Calculated properties

Within PBE, the alpha-NaFeO2 (11-20) surface (9.2 Å thick film) (remark: not the ground state) is found to have an electron affinity χ of 3.36 eV. Within RPBE, a (111)-oriented film of SrH2 (about 10 Å thick, with bromine in place of the outermost hydrogen) is found to have an electron affinity χ of 4.31 eV. Within HSE06@PBE, the (11-20) surface of PbZnS2 (R3m) (3.9 Å film) is found to have an electron affinity χ of 3.04 eV. the HfZrO4 (001) surface (P-421m) (6.4 Å thick film) was studied in r²SCAN, where its electron affinity χ equals 2.02 eV. A two-dimensional structure of rucklidgeite (PbBi2Te4) (R-3m) (1L) was studied in rev-vdW-DF2, where its electron affinity χ equals 4.54 eV. Within WC, the In2AlAs3 (010) surface (Imm2) (12.6 Å thick film) is found to have an electron affinity χ of 3.89 eV. Within LDA, the SiGe (11-20) surface (R-3m) (hydrogen-terminated film, 9.9 Å thick) is found to have an electron affinity χ of 3.76 eV. Within PBE, the SiO2 (010) surface (Cc) (4.4 Å thick film) is found to have an electron affinity χ of 2.87 eV. In the lab, SiO2 (phase not stated) shows an electron affinity of 0.9 eV. Within PBEsol, the ilmenite-type NaNbO3 (10-11) surface (4.4 Å thick film) is found to have an electron affinity χ of 2.63 eV. the BeSnAs2 (11-20) surface (R3m) (8.0 Å thick film) was studied in BLYP+D3(BJ), where its electron affinity χ equals 4.29 eV. the xenotime YPO4 (110) surface (I41/amd) (4.9 Å thick film) was studied in PBEsol, where its electron affinity χ equals 2.86 eV. Within PBEsol, the PtCoOSe (11-20) surface (R3m) (6.1 Å thick film) is found to have an electron affinity χ of 4.98 eV.